Computed values

Mg₂SnSiP₄ (I-4) was studied in PBEsol (remark: doubtful), where its effective mass of electrons equals 0.60 mₑ.

Within GW (G₀W₀@r2SCAN), KAgCu2Br4 (I222) is found to have a calculated energy gap of 3.18 eV.

Within r2SCAN+SOC, RbAgPbF₆ (rubidium silver lead fluoride) (P312) is found to have a cell volume per atom of 20.5 A^3/atom.

Within HSE06, Cs₂HgGeS₄ (C2) is found to have a calculated lowest direct bandgap of 3.188 eV.

Na2InNbO4 (I-42m) was studied in MACE-MPA-0 (machine-learned potential) (remark: doubtful: it relaxed to a cell whose proportions differ from the given one's by over 8%), where its cell volume per atom equals 18.1 A^3/atom.

Sb₄O₄SeS (Pm) was studied in LDA, where its mh* (harmonic average over directions) equals 2.318 mₑ.

Within r²SCAN, ZrSi₄C₂Ge₃ (Imm2) (remark: without LO-TO splitting) is found to have a top zone-centre optical mode of 801 cm^-1.

Within LDA, Zr₂N₂Te (P6₃/mmc) (P = 15 GPa) is found to have a density of electronic states g(E) within roughly 0.2 eV on either side of the Fermi level of 0.091 states/eV per atom.

Within PET-OMat-S (machine-learned potential), WTiC₂ (tungsten titanium carbide) (P-6) is found to have a ΔHf of -0.07 eV per atom.

Within PBEsol, KCaSb (P63/mmc) is found to have a ΔHf of -0.75 eV per atom.

CsH₂P (Amm2) was studied in AFQMC, where its cohesive energy equals 2.624 eV per atom.

MgCd₂ZnSe₄ (magnesium cadmium zinc selenide) (Pm) (P = 0.5 GPa) was studied in optB88-vdW, where its cell volume per atom equals 26.9 A^3/atom.

Within HSE06, BeCdGe₂As₄ (I-4) is found to have a calculated lowest direct bandgap of 1.108 eV.

MgRhCuGa intermetallic (F-43m) was studied in optB88-vdW, where its density of electronic states g(E) within roughly 0.2 eV on either side of the Fermi level equals 0.447 states/eV per atom and its Fermi-surface average of vF equals 7.281 10⁵ m/s.

La₂AuNi₂ intermetallic (Immm) was studied in PBEsol, where its cell volume per atom equals 20.0 A^3/atom.

CoNi₂Cu intermetallic (R-3m) was studied in rev-vdW-DF2, where its net magnetic moment μ equals 0.66 Bohr magnetons per atom.